- Sc₅RuAu₄ (P4/mmm): DFT-HSE06 (remark: doubtful: it includes the strain energy of another functional's geometry) energy of formation -0.9 eV per atom
- chalcopyrite CdSiAs₂, biaxially strained by -1.5% in the (100) plane: DFT-HSE06 volume 24 Å³ per atom